Calculated properties

According to LAK on r2SCAN geometries, InAlP2 (P-4m2) with Zn on 6.25% of the In sites (6.8×10²⁰ cm⁻³) (ordered alloy, periodic array of neutral dopants, at the undoped r2SCAN lattice, no spin-orbit coupling) (remark: not checked against measurements) has a Fermi level depth below the valence band maximum (undoped host, rigid-band approximation, same hole concentration) of 0.201 eV and a g(EF) of the undoped host in the rigid-band model at equal hole concentration of 7e+21 per eV per cm³.
According to rev-vdW-DF2, the surface reaction SiH₃N(CH₃)₂* → SiH₂N(CH₃)₂* + H* on the silicon-terminated (111) face of C54-phase TiSi₂ at an initial CH₃ coverage of 8.8 per nm² (cell cross-section 1.36 nm^2) (remark: this method missed its lab check on clean surfaces' barriers; the surface itself rearranges; an adsorbed state may be short-lived; it may split as it lands; the barrier may be far too high, as the path may not begin at the reactant's lowest pose; the layer rearranges into a higher form than its reference, and a lower one may exist; may include a further rebuilding of the surface) has a transition-state energy relative to the adsorbed reactant of 1.07 eV.
According to transition-state theory on HSE06//r2SCAN+rVV10 with r2SCAN+rVV10's prefactor, an individual In atom on an uncovered MgO(100) substrate (remark: the same calculation in r2SCAN+rVV10 missed its lab check on barriers; only a scale, as the barrier is under 3 kT) has a single-path hopping rate in the most favorable direction at 25 °C of 1.3e+11 s⁻¹, a single-path hopping rate in the most favorable direction at 100 °C of 1.9e+11 s⁻¹, a single-path hopping rate in the most favorable direction at 250 °C of 2.9e+11 s⁻¹ and a single-path hopping rate in the most favorable direction at 400 °C of 3.6e+11 s⁻¹.
At the harmonic transition-state theory on r2SCAN+rVV10//rev-vdW-DF2 level, the reaction Al(hfac)* → Al* + hfac* on Al/Cu-terminated θ-CuAl2(101) (hfac: hexafluoroacetylacetonate) (remark: the same calculation in rev-vdW-DF2 missed its lab check on barriers; a much lower path may exist) shows a log10 of the forward rate constant in s⁻¹ at 200 °C of -0.9, a log10 of the forward rate constant in s⁻¹ at 300 °C of 1.7 and a log10 of the forward rate constant in s⁻¹ at 400 °C of 3.5.
At the PBE0-D3(BJ)//ωB97X-D3(BJ) level, an intermediate of the gas-phase silylation Pt(acac)2 + SiHCl3 → Pt(SiCl3)(acac) + Hacac (singlet, whose only reacting bonds are the old Pt-O and the new Pt-Si; Hacac: acetylacetone (enol), acac: acetylacetonate) (remark: not checked against measurements) shows a 298 K enthalpy referenced to the isolated reactants of -64.1 kJ mol⁻¹.
At the HSE06 on r2SCAN geometries level, an O atom (bonded to 2 In, 1 Ga and 1 Zn at 1.89 to 2.27 Å) in amorphous In-Ga-Zn oxide (In:Ga:Zn = 1:1:2) (defect-free, quenched sample 8) (remark: such values missed their lab check; a learned potential made the glass) shows a ¹⁷O quadrupolar coupling constant C_Q of -2.85 MHz.
At the HISS level, a near-interface Ge dangling-bond defect backed by one Ge and two Si at SiO₂ on relaxed Si₀.₅Ge₀.₅(001) (Si₀.₅Ge₀.₅ side of interface 2, d = 0.6 Å) (remark: one site in one model; the same calculation in HSE06 failed its lab check on Si and SiC) shows an energy of the 0/-1 transition level relative to the valence-band edge of Si₀.₅Ge₀.₅ of 0.79 eV.
According to PBEsol on r2SCAN geometries, interstitial Cr in a-SiCN:H with 39 at.% H (charge state q = 0, arithmetic mean over cells) (remark: not checked against measurements; the glass is a bond-switching model; a lower path may be missing; a saddle is unconfirmed) has a migration barrier over 10 Å from the lowest-energy site of 2.46 eV.
At the r2SCAN+rVV10 level, the Cr(001)/P4mm-PbZr₀.₅Ti₀.₅O₃(001)/Cr(001) junction in short circuit (16 cation planes thick, ending in (Zr,Ti)O2 below and PbO above, ordered alloy, bcc Cr strained to fit the film, abrupt single-domain model, polarized toward the top interface, at the interface that the polarization points away from) (remark: not checked against measurements) shows a number of contacts per unit area between film Zr and electrode Cr atoms of 15.7 per nm², a minimum Zr(film)–Cr(electrode) interatomic distance d_min of 3.00 Å and a mean separation of film Zr and electrode Cr atoms in contact across the interface of 3.14 Å.
At the r2SCAN+rVV10 level, an individual O atom on an uncovered InAs(110) substrate shows a d(ad–As), shortest, most stable site of 1.77 Å, a vertical distance above the outermost atom of the clean surface, at the minimum-energy site of 0.31 Å, a Bader charge at the most stable site of -1.19 e and a Hirshfeld spin moment (absolute value) of the adsorbed atom at its global-minimum adsorption site of 0.00 μB.
According to DD-PBE0 on HSE06 geometries, substitutional Sn on the Hf site adjacent to substitutional Ti on the Hf site in m-hafnium oxide (charge -1, spin 1/2, about C1 symmetry, nucleus: O with 3 Hf at 2.11 to 2.22 Å and 1 Ti at 2.19 Å, 2.19 Å from the atom with the most spin) (remark: the sign means little, as η is near 1) has a ¹⁷O CQ of 0.63 MHz.
At the optB88-vdW//rev-vdW-DF2 level, the reaction AlI3* → AlI2* + I* on Al/Rh-terminated RhAl(110) precovered with 3.0 CH2CHCH2 per nm² (1.01 nm² cell) (remark: the same calculation in rev-vdW-DF2 missed its lab check on clean surfaces' barriers; no saddle, and the path may rise further) shows a maximum energy along the proposed reaction path, relative to the adsorbed reactant of 0.77 eV and a maximum energy along the proposed reaction path, relative to the gas-phase reactant of -1.58 eV.
According to binary-encounter-Bethe (BEB) theory on G0W0 levels//ωB97X-D3(BJ), gaseous RuCp(allyl)(CO) (name: (allyl)(carbonyl)(cyclopentadienyl)ruthenium) (remark: not checked against measurements) has a total electron ionization cross section at 50 eV of 28.7 Å², a total electron ionization cross section at 70 eV of 30.2 Å², a total electron ionization cross section at 100 eV of 29.4 Å², a total electron ionization cross section at 200 eV of 23.4 Å², a total electron ionization cross section at 500 eV of 13.8 Å² and a total electron ionization cross section at 1000 eV of 8.40 Å².
At the B3LYP-D4/C-PCM level, the transition state in the aqueous cleavage of the Si-O bond of Si(CH3)2-O in the ring Si(CH3)2O(SiH2O)3 (a cluster model of a low-k organosilicate) by HF with H3O⁺ (3 further explicit waters, etchant at 1 mol/L, its parts already together, direct path with no adduct; at this point: Si-F forms, Si-O breaks and 3 H transfers) shows a Si–O distance to the leaving group of 1.938 Å, a modulus of the imaginary frequency ωi of 442 1/cm, a forming Si–F bond distance of 1.867 Å and a bond angle between the attacking and departing groups of 175 °.
According to DD-r2SCAN, H in an interstitial position adjacent to O in an interstitial position in 4H-silicon carbide (N↑ − N↓ equivalent to 1 μB at q = 0 and 0 μB at q = -1, higher-lying local minimum at q = -1) (remark: one charge is never the lowest (negative U)) has a (0/1-) level relative to the valence band maximum of 3.30 eV and a (0/1-) level's depth below the conduction band minimum of 0.20 eV.
At the ωB97M(2) with measured sublimation enthalpies and rev-vdW-DF2's formation energy of the solid level, the reaction 5 MoH2Cp2(g) + 3 SiH3CH3(g) → Mo5Si3(s) + 53/5 CpH(g) + 36/5 H2(g) (remark: the same calculation in ωB97M-V missed its lab check) shows a reaction enthalpy at 298 K of 0.50 eV.
According to r²SCAN, a suspended 1.69 nm diameter [100]-oriented nanowire of rhodium silicide (RhSi) (P2₁3, #198) (82-atom Rh₄₁Si₄₁ repeat unit, axial transport at 300 K) (remark: not checked against measurements; partly reconstructed from the ideal cut) has a ballistic conductance for a Fermi level shift of -0.2 eV of 3.83 G₀, a ballistic conductance for a Fermi level shift of -0.1 eV of 3.06 G₀, a ballistic conductance for a Fermi level shift of +0.1 eV of 2.62 G₀ and a ballistic conductance for a Fermi level shift of +0.2 eV of 3.02 G₀.
According to HISS, a Ga vacancy adjacent to H in an interstitial position in monoclinic gallium oxide (Ga site, CN = 4 (O), d_avg = 1.84 Å, M = 1 μB (q = +1), 2 μB (q = 0), metastable at q = +1) (remark: may be a broken-symmetry spin state; one charge is never the lowest (negative U); the spin is unsure; the host also self-traps holes; such values missed their lab check) has a vertical emission energy for radiative capture of a hole by the defect in charge state 0 of 0.16 eV and a vertical photoionization energy for hole emission from charge state +1 of 3.08 eV.
At the r²SCAN level, Ag diffusion by exchange with a vacancy in niobium carbide (NbC) (Fm3̄m, #225) (occupying the Nb lattice site, associated with a missing Nb atom) (remark: not checked against measurements; the host rearranges differently round the pair and the lone vacancy) shows a binding energy of the solute–vacancy pair (positive values mean binding) of 0.03 eV.
According to r2SCAN-D4/SMD//B3LYP-D4, HF₂⁻-mediated Ge–Si bond breaking with NH₄⁺ participation in the SiGe model compound GeH(OH)₂-SiH₃ in water (associative mechanism, 3 additional explicit waters, preformed etchant complex at 1 mol/L) (remark: this method missed its lab check; ωB97M-V's barriers for Ge and SiGe are far above those from measured etch rates) has a ΔG‡ at 25 °C (maximum rise in G from the reactants or any prior minimum) of 142.8 kJ mol⁻¹ and a lg(k/s⁻¹) per bond from Eyring theory at 25 °C and c(preassociated etchant) = 1 mol/L of -12.2.
According to ωB97M-V//ωB97X-D3(BJ), gaseous PtMe2(NH2) (name: amidodimethylplatinum) (remark: not checked against measurements) has an adiabatic electron affinity Eea of 2.07 eV.
At the PBEsol level, Sn solute substituting for Ta at the 71° mixed dislocation with Burgers vector 1/2⟨111⟩ in tantalum (Ta) (Im3̄m, #229) (b = 1/2⟨111⟩, line direction ⟨111⟩, slip plane (110), defect spacing of 8.5 Å along the line) shows a distance between Sn and its closest neighboring atom at the core of 2.87 Å, a q_Löwdin(Sn) at the dislocation core of -0.36 e, a distance of the lowest-energy site from the dislocation core centre of 2.4 Å and a ΔV/V (Voronoi) of its most favorable site in the clean core of 9.8 %.
According to PBEsol on HSE06 geometries, Ca on Zr's site next to Ta on Zr's site in monoclinic ZrO2 (P21/c) (charge 0, spin 1/2, about C1 symmetry, nucleus: Ta with 7 O at 1.85 to 2.27 Å, part of the defect, 4.4 Å from the atom with the most spin) (remark: transition-metal guests' couplings missed their lab check; this charge is never the stable one; the isotropic part lacks core polarization) has a ¹⁸¹Ta anisotropic hyperfine parameter b (A∥ = a + 2b) of -0.10 MHz.
At the r2SCAN+rVV10 level, the band of the antisymmetric C-H stretch of CH3 bonded to N (the 3rd highest in wavenumber of 3 such; one mode per cell) at the reacting site after the step SiMe3(NMe2) → SiMe3* + NMe2* on adsorbate-free β-Si₃N₄(0001) surface (supercell cross-section 1.5 nm²) (remark: such values missed their lab check in r2SCAN+rVV10; the product may have lower forms) shows a harmonic normal-mode frequency of 3031 1/cm, a Morse-corrected vibrational frequency of 2897 1/cm and a harmonic frequency of the deuterated isotopologue (D replacing H) of 2243 1/cm.
According to r²SCAN, an O atom (bonded to 2 In and 2 Ga at 1.87 to 2.47 Å) in amorphous 2:3:1 indium-gallium-zinc oxide (defect-free, melt-quenched sample 8) (remark: such values missed their lab check; a learned potential made the glass) has a ¹⁷O quadrupolar coupling constant C_Q of -3.81 MHz and an asymmetry ηQ of the quadrupole coupling tensor of 0.84.
At the r²SCAN level, an O atom (bonded to 2 Ga and 1 Zn; 3.83 Å from the defect) at interstitial H (charge -1; as a hydroxyl; nearest metals Zn at 2.5 Å, Zn at 2.6 Å, Zn at 2.6 Å, Ga at 2.7 Å and In at 2.7 Å) in amorphous 2:1:3 indium-gallium-zinc oxide (remark: not checked against measurements; a learned potential made the glass; it may ionize in a larger cell; metals trap two of the electrons, and in HSE06 such forms are almost never as stable as charge +1; without the cell's charged background, about 0.2 eV higher per unit of positive charge; with the core hole its sign may differ) shows an O 1s XPS binding energy shift (initial-state approximation) referenced to the mean of all O sites in the defect-free film of 0.39 eV and an initial-state O 1s core-level binding energy shift relative to the same atom in the defect-free structure of 0.06 eV.
According to HSE06, an O vacancy holding one H (charge 0; as H on metal; the missing O was bonded to 3 Ga; nearest metals Ga at 1.7 Å, Ga at 2.2 Å, Ga at 2.4 Å, Ga at 3.1 Å and Zn at 3.5 Å) in amorphous gallium zinc oxide with an atomic Ga:Zn ratio of 5:1 (remark: not checked against measurements; a learned potential made the glass) has a relative energy E_rel (zero at the mean of the two neighboring charge states, positive for a never-stable form) of 0.57 eV.
At the transition-state theory on PBEsol with r2SCAN+rVV10's prefactor level, a single nitrogen atom on the (100) face of platinum (remark: the same calculation in r2SCAN+rVV10 missed its lab check on barriers) shows a single-path hopping rate in the most favorable direction at 25 °C of 6.1e+07 s⁻¹, a single-path hopping rate in the most favorable direction at 100 °C of 6.6e+08 s⁻¹, a single-path hopping rate in the most favorable direction at 250 °C of 1e+10 s⁻¹ and a single-path hopping rate in the most favorable direction at 400 °C of 4.7e+10 s⁻¹.
According to CCSD(T)//ωB97X-D3(BJ), the gas-phase dissociation AsMe2(OSiMe3) → AsMe(OSiMe3) + CH3 (remark: not checked against measurements) has a bond cleavage energy at 0 K of 2.73 eV.
According to HSE06 ΔSCF on r2SCAN geometries, an O atom (neighbours Zn at 1.89 Å (which has 4 O), Zn at 1.96 Å (4 O), Zn at 2.07 Å (5 O), In at 2.24 Å (6 O); 3.65 Å from the defect) at an O vacancy holding one H (charge -1; as H on metal; the missing O was bonded to 2 In and 2 Zn; nearest metals Zn at 1.8 Å, In at 2.3 Å, In at 2.4 Å, Zn at 2.7 Å and Zn at 3.6 Å) in amorphous indium zinc oxide with an atomic In:Zn ratio of 1:5 (remark: not checked against measurements; a learned potential made the glass; it may ionize in a larger cell; metals trap two of the electrons, and in HSE06 such forms are almost never as stable as charge +1; without the cell's charged background, about 0.2 eV higher per unit of positive charge) has a ΔBE(O 1s) relative to the O mean in the defect-free film of -0.52 eV.
At the RPBE on r2SCAN geometries level, La impurity in RuTi (Pm3̄m, #221) (chemical-potential range limited by precipitation of the pure elements or by vacancies forming spontaneously, without other compounds as competing phases) (remark: the same calculation in r2SCAN missed its lab check; this route is in doubt) shows an equilibrium activation energy Q for diffusion via Ti vacancies in the Ru-rich limit, measured from its lowest-energy site of 3.91 eV and an activation energy for Ti-vacancy-mediated diffusion at equilibrium under Ti-rich conditions, referenced to the most stable site of 5.40 eV.
At the HSE06 on r2SCAN geometries level, an O atom (bonded to 3 Ga; 2.95 Å from the defect) at interstitial H (charge +1; as a hydroxyl; nearest metals Zn at 2.3 Å, Ga at 2.4 Å, Ga at 2.9 Å, Zn at 3.0 Å and Ga at 3.1 Å) in amorphous gallium zinc oxide with an atomic Ga:Zn ratio of 2:1 (remark: such values missed their lab check; a learned potential made the glass; includes a lasting rearrangement of the glass) shows a ¹⁷O quadrupolar coupling constant C_Q of 6.31 MHz.